DFT results

Q: What does LAK ΔSCF on r²SCAN geometries give for an O atom (neighbours Zn at 1.93 Å (which has 4 O), Zn at 2.01 Å (4 O), Zn at 2.03 Å (4 O), In at 2.11 Å (5 O)) in amorphous In-Ga-Zn oxide (In:Ga:Zn = 1:1:2) (defect-free, quenched sample 2) (remark: not checked against measurements; a learned potential made the glass)?
A: The core-electron binding energy shift ΔCEBE of O 1s from the O mean in the defect-free film is 0.24 eV.

Q: What does HSE06 ΔSCF on r²SCAN geometries give for an O atom (neighbours Ga at 1.91 Å (which has 4 O), Ga at 1.95 Å (6 O), In at 2.15 Å (4 O); 2.25 Å from the defect) at an O vacancy holding one H (charge +1; as H on metal; the missing O was bonded to 2 In and 1 Ga; nearest metals Ga at 1.9 Å, In at 2.0 Å, In at 2.1 Å, Ga at 3.4 Å and In at 3.6 Å) in In-Ga-O in the amorphous phase (In:Ga at. ratio 2:1) (remark: not checked against measurements; a learned potential made the glass; without the cell's charged background, about 0.2 eV higher per unit of positive charge)?
A: The core-electron binding energy shift ΔCEBE of O 1s from the O mean in the defect-free film is 0.03 eV.